Compound	Space group	Theory	Remark	Formation energy [eV/atom]
CuTeF₆	Fm3̄m, no. 225	HSE	doubtful: it includes the strain energy of another functional's geometry	-1.80
Ga₄TeSeS₂	Cm, no. 8	LDA	-	-0.55
CsKSbF₆	P3m1, no. 156	HSE	-	-2.54
RbLaAu₂Br₆	R3, no. 146	MACE-MPA-0 (machine-learned potential)	-	-1.22